DFT results

Crystal, Space group, System, Method, Remark, Result
ordered In0.75Ga0.25Te0.5Se0.5, "C2, No. 5", biaxially strained by +1.5% in the (010) plane, DFT (PBEsol), -, maximum first-shell bond length around gallium 2.659 Å; perpendicular strain ε_⊥ along the (010) normal -1.077 %
As2 Ga3 Sb1, "Imm2, No. 44", -, DFT (PBEsol), -, maximum first-shell bond length around gallium 2.638 Å
Ga1 In1 O3, "Cm, No. 8", biaxially strained by -1.5% in the (100) plane, DFT (PBE), -, maximum first-shell bond length around gallium 2.153 Å; perpendicular strain ε_⊥ along the (100) normal 2.659 %
ordered ScGa0.5Al0.5, "Cmmm, No. 65", biaxially strained by +2.4% in the (100) plane, DFT (PBE), -, maximum first-shell bond length around gallium 3.220 Å; perpendicular strain ε_⊥ along the (100) normal -2.012 %
ordered In0.5Ga0.5As, "Aem2, No. 39", -0.5% uniaxial deformation along [001], DFT (r2SCAN), -, maximum first-shell bond length around gallium 2.495 Å; average transverse strain 0.162 %
Ga1 In2 P3, "Cm, No. 8", biaxially strained by -0.5% in the (001) plane, DFT-LDA, -, maximum first-shell bond length around gallium 2.379 Å; perpendicular strain ε_⊥ along the (001) normal 0.288 %
ordered In0.5Ga0.5Te, "I222, No. 23", +1% uniaxial deformation along [100], DFT (PBE), -, maximum first-shell bond length around gallium 3.641 Å; average transverse strain -0.258 %
ordered Ga0.5Al0.5BN2, "Amm2, No. 38", -, DFT (PBEsol), -, maximum first-shell bond length around gallium 1.888 Å
Al1 Ga2 N3, "Cm, No. 8", biaxially strained by +3% in the (100) plane, DFT (PBEsol), -, maximum first-shell bond length around gallium 1.986 Å; perpendicular strain ε_⊥ along the (100) normal -2.183 %
Ga3AlO6, Cm, +2.4% uniaxial strain along [100], DFT (PBEsol), -, maximum first-shell bond length around gallium 2.064 Å; average transverse strain -0.711 %
In2GaAlAs4, Pmm2, -, DFT (PBEsol), -, maximum first-shell bond length around gallium 2.491 Å
ordered In0.5Ga0.5Se0.25Te0.75, "Pmm2, No. 25", P = 3 GPa, DFT (PBEsol), -, maximum first-shell bond length around gallium 2.938 Å; volume change -4.872 %
GaAlSb2, Cm, +3% uniaxial strain along [010], DFT (r2SCAN), -, maximum first-shell bond length around gallium 2.694 Å; average transverse strain -0.705 %
InGa3Se4, Cm, +0.8% biaxial strain in the (100) plane, r2SCAN+D3(BJ), -, maximum first-shell bond length around gallium 2.580 Å; perpendicular strain ε_⊥ along the (100) normal -0.554 %
Co1 Ga4 Th1, "Cmcm, No. 63", -3% uniaxial deformation along [001], DFT (r2SCAN), -, maximum first-shell bond length around gallium 3.193 Å; average transverse strain 0.995 %
MgGa2S2Se2, C2, +1.5% biaxial strain in the (001) plane, DFT (PBEsol), -, maximum first-shell bond length around gallium 2.415 Å; perpendicular strain ε_⊥ along the (001) normal -1.078 %
Ga2 Se4 Sr1, "Cccm, No. 66", -, DFT (r2SCAN), -, maximum first-shell bond length around gallium 2.452 Å
ordered CuGa0.5Al0.5O2, "Pnnm, No. 58", biaxially strained by -3% in the (001) plane, DFT (PBEsol), -, maximum first-shell bond length around gallium 1.968 Å; perpendicular strain ε_⊥ along the (001) normal 2.386 %
CoCuGaSb, Pmc21, -1% biaxial strain in the (001) plane, DFT (PBEsol), -, maximum first-shell bond length around gallium 2.610 Å; perpendicular strain ε_⊥ along the (001) normal 1.388 %
Cs1 Ga7, "R-3m, No. 166", -, DFT (PBEsol), doubtful, maximum first-shell bond length around gallium 2.830 Å
ordered Ga0.8Al0.2As, "Imm2, No. 44", -, DFT (PBEsol), -, maximum first-shell bond length around gallium 2.468 Å
ordered Ga0.5Al0.5As0.25P0.75, "Fmm2, No. 42", -, DFT (PBE), -, maximum first-shell bond length around gallium 2.467 Å
GaAl2N3, Cm, +2.4% biaxial strain in the (001) plane, DFT (PBE), -, maximum first-shell bond length around gallium 2.005 Å; perpendicular strain ε_⊥ along the (001) normal -1.665 %
ordered In0.75Ga0.25Te0.25Se0.75, "Pm, No. 6", biaxially strained by -1.5% in the (001) plane, r2SCAN+D3(BJ), -, maximum first-shell bond length around gallium 2.629 Å; perpendicular strain ε_⊥ along the (001) normal 1.076 %
Y3Ir2Ga2Sb2, C2/m, +1% uniaxial strain along [001], DFT (PBEsol), -, maximum first-shell bond length around gallium 2.517 Å; average transverse strain -0.332 %
ordered InAl0.5Ga0.5O3, "Cm, No. 8", biaxially strained by -0.8% in the (001) plane, DFT (PBEsol), -, maximum first-shell bond length around gallium 1.927 Å; perpendicular strain ε_⊥ along the (001) normal 0.342 %
Al1 Ga1 O3, "Cm, No. 8", P = 20 GPa, DFT (PBE), doubtful: the result may have an error that comes from the set-up or the analysis, maximum first-shell bond length around gallium 2.082 Å
Ga3PAs2, Cm, +1.2% uniaxial strain along [001], DFT (PBE), -, maximum first-shell bond length around gallium 2.505 Å; average transverse strain -0.303 %
Ga13 Nb5, "Cmmm, No. 65", -3% uniaxial deformation along [001], DFT (PBE), -, maximum first-shell bond length around gallium 3.251 Å; average transverse strain 1.055 %
Hf2Au3Ga3, Amm2, -, DFT (PBEsol), -, maximum first-shell bond length around gallium 3.125 Å
α-Ga4GeO8, -, biaxially strained by -1% in the (010) plane, DFT (PBEsol), -, maximum first-shell bond length around gallium 2.057 Å; perpendicular strain ε_⊥ along the (010) normal 0.633 %
Al5 As3 Ga1 Sb3, "Pm, No. 6", +1.5% uniaxial deformation along [001], DFT (PBEsol), -, maximum first-shell bond length around gallium 2.634 Å; average transverse strain -0.316 %